DFT results

CaPb5Br12 [C2/m]
functional: r2SCAN+rVV10
cell volume per atom: 35 A^3/atom